First-principles data

Task: estimate the PBEsol on HSE06 geometries result for a substitutional Ba impurity at the Hf site complexed with a substitutional Ti impurity at the Hf site in monoclinic hafnium oxide (P21/c) (charge -1, spin 1/2, about C1 symmetry, nucleus: O with 3 Hf at 2.05 to 2.11 Å, 2.59 Å from the atom with the most spin) (remark: this charge is never the stable one).
Answer: isotropic hyperfine interaction with the oxygen-17 nucleus -6.92 MHz, anisotropic ¹⁷O hyperfine coupling constant b (A∥ = a + 2b) -6.42 MHz, C_Q(¹⁷O) -0.44 MHz and Voronoi spin population of the atom 0.040 electrons

Task: estimate the r2SCAN on HSE06 geometries result for Cr on Si's site in Si2N2O (Cmc21) (charge -2, spin 2, about C1 symmetry, nucleus: O with 1 Si at 1.58 Å and 1 Cr at 1.90 Å, 1.9 Å from the atom with the most spin) (remark: in a test radical the isotropic part was over 25% off the all-electron value).
Answer: isotropic hyperfine interaction with the oxygen-17 nucleus -0.29 MHz and anisotropic ¹⁷O hyperfine coupling constant b (A∥ = a + 2b) 1.63 MHz

Task: estimate the DD-PBE0 on HSE06 geometries result for Ga on Zr's site next to Ti on Zr's site in monoclinic ZrO2 (P21/c) (charge 0, spin 1/2, about C1 symmetry, nucleus: O with 1 Ga at 1.92 Å, 1 Ti at 2.02 Å and 1 Zr at 2.13 Å, 2.49 Å from the atom with the most spin) (remark: a lower, rearranged state exists).
Answer: isotropic hyperfine interaction with the oxygen-17 nucleus -14.1 MHz, anisotropic ¹⁷O hyperfine coupling constant b (A∥ = a + 2b) -10.4 MHz, C_Q(¹⁷O) 4.03 MHz and Voronoi spin population of the atom 0.060 electrons

Q: What does PBEsol on HSE06 geometries give for a substitutional Mg impurity at the Al site in θ-alumina (charge 0, spin 1/2, on the Al site with 6 O at a mean 1.93 Å, about C1 symmetry, nucleus: O with 3 Al at 1.77 to 1.87 Å, 2.64 Å from the atom with the most spin) (remark: HSE06, which gave the structure, may spread the hole too far)?
A: The isotropic hyperfine interaction with the oxygen-17 nucleus is -6.07 MHz, the anisotropic ¹⁷O hyperfine coupling constant b (A∥ = a + 2b) is -10.2 MHz, the C_Q(¹⁷O) is 3.07 MHz and the Voronoi spin population of the atom is 0.063 electrons.